Simulation summary

CdSn<sub>4</sub>Te<sub>5</sub> [No. 139]; HSE06; calculated VBM–CBM gap: 0.00 eV
MnLi2SiTe4 [I-42m]; r2SCANh; calculated VBM–CBM gap: 1.59 eV
Ta<sub>5</sub>Ti<sub>3</sub> [No. 123]; BLYP; calculated VBM–CBM gap: 0.00 eV
TiPt2S6 [R-3], at 6 GPa; HSE06+D3; calculated VBM–CBM gap: 0.82 eV
ZnPo [Fm-3m]; HSE06; calculated VBM–CBM gap: 0.00 eV
Sc2OS2 [P4/nmm]; r2SCAN+D3(BJ); calculated VBM–CBM gap: 0.00 eV
ordered Sc<sub>0.6</sub>Ga<sub>0.4</sub>N [No. 119], under biaxial strain of -1.2% in the (001) plane; LDA; calculated VBM–CBM gap: 1.88 eV
C<sub>4</sub>H<sub>9</sub>PO<sub>4</sub>S [No. 7], uniaxial strain ε = +2% along [001]; r2SCAN+rVV10; calculated VBM–CBM gap: 4.35 eV
Pd<sub>2</sub>S<sub>2</sub>SeTe [No. 1], ordering with P1 symmetry, 56% of pairs unlike; TM; calculated VBM–CBM gap: 0.40 eV
Cd<sub>2</sub>O<sub>6</sub>WZn [No. 14], strained +4.5% in shear between [001] and [010]; r2SCAN; calculated VBM–CBM gap: 2.80 eV
CaO<sub>8</sub>Sc<sub>4</sub>Sr [No. 162]; HSE06; calculated VBM–CBM gap: 4.86 eV
orthorhombic yttrium orthoaluminate; optB86b-vdW; calculated VBM–CBM gap: 5.63 eV
K6ZnCdH10 [I-42m]; r2SCAN; calculated VBM–CBM gap: 4.06 eV
strontium hafnate (SrHfO<sub>3</sub>) [No. 194]; DD-PBE0; calculated VBM–CBM gap: 5.88 eV [experimental value: SrHfO3 (cubic perovskite, Pm-3m): band gap = 6.1 eV]
LaNaO<sub>6</sub>Pb<sub>2</sub> [No. 123]; SCAN; calculated VBM–CBM gap: 0.00 eV
AsPZn [No. 156]; TM; calculated VBM–CBM gap: 0.00 eV
VCo3 [P63/mmc]; PBEsol; calculated VBM–CBM gap: 0.00 eV
Si3GeO8 [Immm]; r2SCAN; calculated VBM–CBM gap: 4.77 eV
CdGeNSr<sub>2</sub> [No. 11], lattice fixed to that of Sr<sub>2</sub>ZnGeN; PBEsol; calculated VBM–CBM gap: 0.00 eV
C2H8FN4O4P [Cc], -0.8% uniaxial strain along [001]; HSE06+D3; calculated VBM–CBM gap: 6.68 eV
La4SbP2Se [P2/m]; HSE06; calculated VBM–CBM gap: 0.00 eV
Au2ZnSnS4 [I-42m]; r2SCAN; calculated VBM–CBM gap: 0.00 eV
arsenic monosulfide (AsS) [No. 15], at 3 GPa; HSE06+D3; calculated VBM–CBM gap: 2.02 eV [experimental value: AsS (α-realgar, P21/c) at ambient pressure: band gap = 2.4 eV]
LaSe<sub>2</sub>Tl [No. 166]; WC; calculated VBM–CBM gap: 1.64 eV
Hf4B2GeZn [P-6m2]; PBEsol+SOC; calculated VBM–CBM gap: 0.00 eV
C<sub>5</sub>H<sub>4</sub>N<sub>2</sub>O<sub>3</sub>Te<sub>2</sub> [No. 2]; r2SCAN0; calculated VBM–CBM gap: 3.70 eV
monosodium phosphate (NaH<sub>2</sub>PO<sub>4</sub>) [No. 43]; r2SCAN; calculated VBM–CBM gap: 6.52 eV
C<sub>2</sub>SiSnTi<sub>4</sub> [No. 187], uniaxial strain ε = +1% along [11-20]; HSE06; calculated VBM–CBM gap: 0.00 eV
MoW3S7Te [P3m1]; HSE06+D3(BJ); calculated VBM–CBM gap: 0.75 eV
SnTa [No. 139]; SCAN; calculated VBM–CBM gap: 0.00 eV
AuF<sub>6</sub>P [No. 225]; HSE06; calculated VBM–CBM gap: 3.25 eV
chromium arsenide (CrAs) [No. 109]; PBEsol+DMFT; calculated VBM–CBM gap: 0.00 eV [experimental value: CrAs (MnP type, Pnma): band gap = 0 eV (a metal, no gap)]